Simulation summary

HfO2 in non-crystalline form, reaction Hf-O + H2S → Hf-SH + H-O of one molecule with one Hf-O bond, at a typical 2.28 Å Hf–O bond (attacked Hf with CN = 8 to O, leaving O bound to 4 Hf, angles 90°, 97° and 100° to the bond), final state
functional: r2SCAN+rVV10
remark: a learned potential made the glass; other bonds change too; the molecule falls apart with no barrier
internuclear distance r between the attacked hafnium and the leaving oxygen: 2.85 Å
distance from the molecule-derived S to the attacked Hf site: 2.55 Å
distance between the S of the molecule and the transferred H: 3.37 Å
O···H distance (leaving atom to transferred atom): 1.05 Å

amorphous In-Ga-Zn-O (In:Ga:Zn = 5:1:6), O atom (bonded to 1 In, 1 Ga and 1 Zn; to 2 In, 1 Ga and 1 Zn without the defect; 1.80 Å from the defect) at interstitial H (charge -1; as a hydroxyl; nearest metals Ga at 2.4 Å, In at 2.5 Å, Ga at 2.5 Å, Zn at 2.6 Å and Zn at 2.6 Å)
functional: r2SCAN meta-GGA
remark: such values missed their lab check; a learned potential made the glass; it may ionize in a larger cell; metals trap two of the electrons, and in HSE06 such forms are almost never as stable as charge +1; includes a lasting rearrangement of the glass
¹⁷O quadrupolar coupling constant C_Q: 3.38 MHz
quadrupolar asymmetry parameter ηQ: 0.14

the reactant complex of the gas-phase abstraction Si(OCH3)4 + Cl → Si(OCH2)(OCH3)3 + HCl, doublet
functional: r2SCAN-D4//ωB97X-D3(BJ)
remark: not checked against measurements
H_rel (298 K, separated reactants as zero): -42.9 kJ mol⁻¹

monoclinic O2Zr in P21/c, C dopant on an O site (CO), single-mode relaxation-time approximation at 300 K, 1×10²⁰ defects per cm³ of charge -2 on 3-coordinated O sites, excluding scattering by free carriers
functional: r2SCAN + T-matrix and Boltzmann transport
remark: this method missed its lab check on dopants that give free carriers; the defect's scattering is probably a little low; the host's anharmonic force constants fit less well than usual
frequency at which the cumulative κL reaches 50% of its total: 2.8 THz
phonon mean free path at 50% cumulative thermal conductivity: 25 nm

amorphous Si2N2O surface with 1.7 NH2/nm², 3.4 OH/nm² and 3.4 NH/nm², etch step (*N)(*O)2SiF + HF(g) + H2O(g) → (*N)(*O)SiF2 + *OH + H2O(g) (HF breaking the Si-O back bond, with H2O as the proton's relay), reacting Si (pre-reaction bonds Si–F 1.59, Si–O 1.62/1.62, Si–N 1.70 Å), 1.62 Å bond broken, 1.18 nm² slab cell
functional: transition-state theory on r2SCAN+rVV10
remark: this method missed its lab check on barriers; a higher saddle may lie on the way; a lower path may exist; its edge-sharing tetrahedra may be unusually reactive; one patch of a glass that a learned potential made; one site of one small amorphous model; the surface is metastable, as it has a lower form
log₁₀ of the surface reaction rate constant k (s⁻¹) from the adsorbed state at 25 °C: -23.7
log₁₀ of the surface reaction rate constant k (s⁻¹) from the adsorbed state at 250 °C: -8.6
log₁₀ of the surface reaction rate constant k (s⁻¹) from the adsorbed state at 600 °C: -0.6

bare (010)-oriented β-Ga2O3 surface, C atom (bonded to H and 2 C, and to Ga of the surface) of intact adsorbed acetylacetone (enol), adsorbate coverage of 0.73 per nm²
functional: r2SCAN+rVV10
remark: the surface is metastable, as it has a lower form; at best metastable, as a reacted form is lower; a bond of the surface opens
C–H bond length: 1.09 Å
d_min(C–C): 1.42 Å
upper end of the C–C bond-length range: 1.56 Å
r(C_ads–Ga_surf): 2.06 Å
height relative to the topmost heavy atom of the surface before adsorption: 1.8 Å

Ti in P63/mmc, free-standing 1.27 nm thick (10-10) film, 10 atomic layers, both faces Ti-terminated and cut 0.85 Å above the next layer
functional: r2SCAN meta-GGA
remark: this method missed its lab check on elements' work functions; magnetic here, unlike the bulk, perhaps spuriously
Φ: 4.12 eV

CuAu-I ordered As2GaIn, C-C pair (CAs–CAs), ordered alloy, ground-state structure in each charge state
functional: HSE06 hybrid DFT
remark: not checked against measurements
formation energy change ΔE_form at the VBM for defect charge +2 and a -1.5% hydrostatic change in cell volume: -40 meV
formation energy change ΔE_form at the VBM for defect charge +2 and a +1.5% hydrostatic change in cell volume: 21 meV
strain-induced shift in formation energy under -2% in-plane biaxial strain on (001), q = +2, EF = E_VBM: 64 meV
strain-induced shift in formation energy under +2% in-plane biaxial strain on (001), q = +2, EF = E_VBM: -63 meV
ΔE_form (-1% strain, uniaxial stress ∥ [100] of tetragonal cell, q = +2, EF at VBM, most stable orientation): 76 meV
ΔE_form (+1% strain, uniaxial stress ∥ [100] of tetragonal cell, q = +2, EF at VBM, most stable orientation): 15 meV

solid Mg(C2H12B2N)2(dme) (C2H12B2N has SMILES [BH3-][N+]([BH3-])(C)C), molecular crystal, space group C2/c, Z = 4 in the primitive cell
functional: rev-vdW-DF2
remark: this method missed its lab check on differences between like compounds
zero-point energy difference (gas − solid): -1.3 kJ mol⁻¹

Mo in Im-3m, interstitial-substitutional B-F pair, with F replacing Mo and displaced from the ideal lattice site,, supercell: 108 sites, separation: 1.47 Å, shared host neighbors: none, Mo neighbors: 5 for B, 5 for F
functional: r2SCAN meta-GGA
remark: not checked against measurements; may include binding to the vacancy beside F; the interaction reaches far, so further shells and periodic images may matter
binding energy of the complex (positive if association is favoured): 1.747 eV

TiC in Fm-3m, interstitial O, most stable site, O takes a site of C and pushes that atom out, O next to 6 Ti and 1 C, host C displaced off the lattice sites, O taken from O2 gas
functional: RPBE on rescaled r2SCAN geometries
remark: not checked against measurements
heat of solution without zero-point correction: -0.76 eV
energy of solution corrected for zero-point vibrations using r2SCAN frequencies: -0.73 eV

amorphous In-Zn-O with In:Zn = 2:1, O atom (neighbours Zn at 2.03 Å (which has 4 O), Zn at 2.08 Å (4 O), In at 2.09 Å (5 O), In at 2.17 Å (5 O); 3.36 Å from the defect) at an O vacancy (charge +2; the missing O was bonded to 3 In; nearest metals In at 2.0 Å, In at 2.3 Å, Zn at 3.3 Å, In at 3.3 Å and In at 3.6 Å), 1 eV line broadening, absolute energy scale set by the measured peak of ZnO
functional: LAK with a full core hole on r2SCAN geometries
remark: such values missed their lab check; a learned potential made the glass; the structure isn't a minimum in HSE06; includes a lasting rearrangement of the glass
X-ray absorption peak energy Ep (O K edge, 5th of 5 peaks): 546.1 eV

otherwise clean Si(001)-2×1, with its top layer of Ge, reaction Si2H5* → SiH(SiH3)* + H* (decomposition of an adsorbed fragment; the group's H moves to a surface Ge atom that is two bonds from its site, and its Si atom bonds to a surface Ge atom that is two bonds from its site) at the two atoms of one dimer (Ge-Si2H5 and Ge-H), 2.36 nm² cell
functional: r2SCAN+rVV10
remark: not checked against measurements; a state with two lone dangling bonds may have a lower, spin-polarized form; the reference surface relaxed to a lower form
reaction energy: 0.09 eV

rhombohedral Bi2Se3 in R-3m, vanadium (V, which isn't a vacancy) on Bi's site, with the pure elements as reservoirs
functional: HSE06 hybrid DFT
remark: a hybrid suits this metal reservoir poorly; not checked against measurements
formation energy ΔEf with the Fermi level at the center of the bandgap: -1.62 eV
q minimizing the formation energy E_f(q) at EF = Eg/2 above the VBM: 0.00 e
formation energy at the VBM for charge state 0: -1.62 eV
formation energy at the VBM for charge state -1: -1.07 eV

Si-rich hydrogenated amorphous silicon nitride (a-SiN:H, 13 at.% H, Si52N56H16 supercell), reaction Si-Si + HCl → Si-Cl + H-Si of one molecule with one Si-Si bond, scission of a representative 2.28 Å Si–Si bond, attacked end attached to 2 N and 2 Si, leaving end to 2 N and 2 Si at 86°, 102° and 119° relative to the scissile bond
functional: r2SCAN+rVV10
remark: this method missed its lab check on reaction energies; the glass is a bond-switching model; other bonds change too; the attacked bond doesn't fully break
reaction energy relative to the gas-phase molecule and the pristine glass (negative = exothermic): 0.67 eV

C in Fd-3m, Sb_C at the ISF on the (111) plane, q = 0, with its own carrier (heavy-doping limit), referenced to the same site in the bulk
functional: HSE06 on r2SCAN geometries (VASP)
remark: not checked against measurements; the cell has little or no gap
site energy at 0.3 Å from the fault center (hexagonal stacking): -0.567 eV
site energy at 1.8 Å from the fault center (hexagonal stacking): -0.191 eV

polar orthorhombic (Pca21) HfO2 with Al on 12.5% of the cation sites and compensating vacancies on 3.12% of the O sites, εxx = εyy = -2% referred to the polar phase's (111) plane, this phase's own lowest-energy orientation, one SQS realization, Hf28Al4O62
functional: r2SCAN+rVV10
remark: not checked against measurements
calculated VBM–CBM gap (counting any defect levels): 4.2 eV

Hf_Mo substitutional defect near the interface of amorphous HfO2 on 1L MoS2, 3.0 Å into the monolayer MoS2 from interface 2, at a site bonded to 6 S, Fermi level at the VBM of monolayer MoS2, against hcp Hf and bcc Mo
functional: HSE06+D3(BJ)
remark: one site in one model; a broken-symmetry spin state; a hybrid's energy for a metal is a doubtful reference; not checked against measurements
E_form(q = 0): -0.54 eV

Si2Ti in Cmcm, vacancy-mediated migration of Ga, replacing silicon, paired with a silicon vacancy, with a < c < b
functional: optB86b-vdW on r2SCAN geometries
remark: not checked against measurements
Eb(solute–vacancy), with Eb > 0 for attraction: -0.06 eV

ligand-exchange pathway from RuOF4 + SiCl4 to RuOClF3 + SiCl3F in the gas phase
functional: PBE0-D3(BJ)//ωB97X-D3(BJ)
remark: not checked against measurements
enthalpy change of the reaction at 298 K: -88.2 kJ mol⁻¹

slab of Pca2_1 Hf0.5Zr0.5O2(111) in contact on both sides with the (111) surface of short-circuited platinum electrodes, 6 cation planes thick, ordered alloy, fcc Pt strained to fit the film, abrupt single-domain model, polarization counted from cubic fluorite, with 1/2 N added for each outermost cation at its top interface, polarized away from the top interface
functional: TASK on r2SCAN+rVV10 geometries
remark: not checked against measurements; an electrode reconstructed
out-of-plane E-field in the film (negative if depolarizing): -3.4 MV/cm

O_i near the interfaces of the ZrO2/SiO2/Si(001) stack, 1.5 Å into the amorphous SiO2 from interface 3, the second interface of SiO2 with ZrO2, bonded to 1 O + 1 Si at charge 0, bonded to 2 Si at charge -2
functional: r2SCAN meta-GGA
remark: one site in one model; one charge is only metastable; not converged with the cell's size; the same calculation in HSE06 missed its lab check
Et − Ev (0/-1), Si: -0.77 eV
Et − Ev (0/-2), Si: -1.11 eV
Et − Ev (-1/-2), Si: -1.44 eV

amorphous In-Zn oxide (In:Zn = 1:2), In atom (bonded to 6 O; 2.69 Å from the defect) at interstitial H (charge +1; as a hydroxyl; nearest metals Zn at 2.4 Å, Zn at 2.5 Å, Zn at 2.6 Å, Zn at 2.7 Å and In at 2.7 Å)
functional: r2SCAN meta-GGA
remark: such values missed their lab check, which had only other elements; a learned potential made the glass
¹¹⁵In NQCC (C_Q): -184 MHz
quadrupolar asymmetry parameter ηQ: 0.28

β-Si3N4(0001) covered with NH2 (6.0 nm⁻²) and NH (6.0 nm⁻²), band of the antisymmetric Mo-F stretch of F bonded to Mo (mixed with the motion of the slab's own bonds; 2 modes per cell) at the reacting site after the step N-H* + MoF6 → N-MoF5* + HF, cell area 1.5 nm²
functional: GGA-PBEsol
remark: not checked against measurements; other bonds also changed, which the equation doesn't show; the product may have lower forms; less sure, as it couples to atoms that were held; rough, from few k-points
IIR per cell (in-plane, x + y): 300 km/mol